First-principles data

Ba8N4BrClI2 in P2/m | HSE06 | formation energy referenced to the R-3m phases of Ba4N2BrI and Ba4N2ClI 1.621 meV atom⁻¹